{"compound": "hydroxylated α-cristobalite SiO2(101) (single silanols, 4.9 OH/nm²)", "system": "band of the antisymmetric B-Cl stretch of Cl bonded to B (mixed with the skeletal bend at B bonded to two Cl and O; one mode per cell) at the reacting site after the step O-SiMe3* + BCl3 → O-BCl2* + SiMe3Cl (earlier: SiMe3(NMe2) binds at O-H and loses NMe2 as HNMe2), slab model with a cell area of 1.6 nm²", "method": "r2SCAN+rVV10", "remark": "such values missed their lab check in r2SCAN+rVV10; the product may have lower forms", "harmonic wavenumber [cm⁻¹]": 900}
{"compound": "wurtzite BeO", "space_group": "#186", "system": "pair made of boron substituting for beryllium and a hydrogen interstitial defect (B_Be–H_i), charge 0, Cs symmetry, local vibrational mode: the 3rd highest of 3, a bend or wag of H across its bond to B", "method": "HSE06 at r2SCAN's lattice", "harmonic wavenumber [cm⁻¹]": 1669}
{"compound": "Ru(0001), with a quarter layer of O in hcp hollows (2×2)", "system": "band of the skeletal bend at N bonded to two C and Ti (mixed with the skeletal bend at Ti bonded to three N, two O and three Ru; 2 modes per cell) at the reacting site after the step Ti(NMe2)4 → Ti(NMe2)3* + NMe2*, 1.0 nm² cell", "method": "rev-vdW-DF2", "remark": "such values missed their lab check in r2SCAN+rVV10; the product may have lower forms", "intensity-weighted average harmonic wavenumber [cm⁻¹]": 346}
{"compound": "3C-SiC", "space_group": "F-43m", "system": "interstitial H next to interstitial H, 3C polytype, charge 0, Cs symmetry, local vibrational mode: the 2nd highest of 5, mainly a stretch of Si-H", "method": "PBEsol at r2SCAN's lattice", "harmonic wavenumber [cm⁻¹]": 2127}
{"compound": "wurtzite GaN", "space_group": "P63mc", "system": "B on Ga's site next to interstitial N, charge +2, Cs symmetry, local vibrational mode: the 8th highest of 11, mostly of atoms other than the defect's N and B, in a phonon gap", "method": "r2SCAN", "remark": "its lab check passed, but had no case like this", "harmonic wavenumber [cm⁻¹]": 488, "harmonic vibrational frequency with the defect's ¹⁴N replaced by ¹⁵N [cm⁻¹]": 487}
{"compound": "bare (111)-oriented Ir", "system": "band of the antisymmetric N-C stretch of CH3 bonded to N (mixed with the rock of CH3 bonded to N; the lower in wavenumber of 2 such; one mode per cell) at the reacting site after the step SiMe3* → SiMe2* + Me* (earlier: SiMe3(NMe2) dissociates at its bond to NMe2), slab model with a cell area of 1.0 nm²", "method": "r2SCAN+rVV10", "remark": "such values missed their lab check in r2SCAN+rVV10; the product may have lower forms", "harmonic wavenumber [cm⁻¹]": 1011, "ν̃_harm with H replaced by ²H [cm⁻¹]": 795}
{"compound": "a-Si3N4 with 4.3 NH2 sites/nm² and 4.3 NH sites/nm²", "system": "band of the N-H stretch of NH bonded to two Si (one mode per cell) at the reacting site before the step N-H* + Hf(NMe2)4 → N-Hf(NMe2)3* + HNMe2, slab model with a cell area of 1.2 nm²", "method": "rev-vdW-DF2", "remark": "such values missed their lab check in r2SCAN+rVV10; one small patch, and a learned potential made the glass", "harmonic wavenumber [cm⁻¹]": 3443}
{"compound": "wurtzite AlN", "space_group": "P63mc", "system": "B on Al's site next to Sc on Al's site, charge 0, C1 symmetry, local vibrational mode: the 2nd highest of 2, mostly of atoms other than the defect's B, in a phonon gap", "method": "PBEsol at r2SCAN's lattice", "remark": "its lab check passed, but had no case like this", "harmonic wavenumber [cm⁻¹]": 591}